{"compound": "β-Si3N4", "space_group": "P6_3/m, hexagonal", "system": "Ge_Si–O_N, charge 0, spin 1/2, on the N site with 3 Si at a mean 1.73 Å, about Cs symmetry, nucleus: Ge with 3 N at 1.84 to 1.86 Å, part of the defect and with the most spin", "method": "PBEsol on HSE06 geometries", "remark": "this charge is never the stable one", "quadrupole coupling eQVzz/h of ⁷³Ge [MHz]": 4.46, "net spin on the atom (in its Voronoi cell) [electrons]": 0.483}
{"compound": "zinc-blende GaSb", "space_group": "F-43m, cubic", "system": "Zn_Ga defect, q = -1, n_def = 1 × 10²⁰ cm⁻³, no scattering by free carriers", "method": "HSE06 (partly with r²SCAN force constants) + T-matrix and Boltzmann transport", "remark": "the same calculation in r2SCAN missed its lab check on dopants that give free carriers; the defect's scattering is probably a little low", "lattice thermal conductivity at 300 K (with only the defect's force-constant change) [W/(m K)]": 35.7}
{"compound": "YNiAl4", "space_group": "Cmcm, orthorhombic", "system": "r2SCAN-optimized geometry with lattice parameters a < c < b", "method": "r²SCAN + Boltzmann transport with a constant mean free path", "remark": "this method missed its lab check; so anisotropic that a polycrystal's value can lie far from the mean", "ordinary weak-field Hall coefficient at 295 K (negative if electron-like) (field along a) [×10⁻¹⁰ m³/C]": 3.46, "ordinary weak-field Hall coefficient at 295 K (negative if electron-like) (field along b) [×10⁻¹⁰ m³/C]": 1.01, "ordinary weak-field Hall coefficient at 295 K (negative if electron-like) (field along c) [×10⁻¹⁰ m³/C]": 1.99, "ordinary weak-field Hall coefficient at 295 K (negative if electron-like) (averaged over directions) [×10⁻¹⁰ m³/C]": 2.15}
{"compound": "Pt2Si", "space_group": "I4/mmm", "system": "Cl on Pt's site", "method": "r²SCAN + defect scattering theory", "remark": "not checked against measurements", "residual resistivity in the dilute limit (averaged over directions) [μΩ cm per at.%]": 26.3, "residual resistivity in the dilute limit (along a) [μΩ cm per at.%]": 34.5, "residual resistivity in the dilute limit (along c) [μΩ cm per at.%]": 9.88}